Simulation summary

linear response in r2SCAN gives cubic Laves phase TiCr2 an electron-phonon coupling λ of 0.24.
linear response in r2SCAN predicts that tetragonal Ti2N (P4/nmm, No. 129) (spin-orbit: if heavy) has an electron-phonon coupling λ of 0.36.
linear response in r2SCAN gives trigonal TmAl2Ge2 (P-3m1, No. 164) an electron-phonon coupling λ of 0.32.
linear response in PBEsol gives RhSi2 (Fm-3m) an electron-phonon coupling λ of 0.75.
linear response in r2SCAN predicts that cubic Pd3PtIn4 (Im-3m, No. 229) has an electron-phonon coupling λ of 0.69.
linear response in PBEsol gives monoclinic PtTe5 (P2/m, No. 10) an electron-phonon coupling λ of 0.40.
linear response in PBEsol gives orthorhombic Ba2Ir5B4 (Fmmm, No. 69) an electron-phonon coupling λ of 0.55.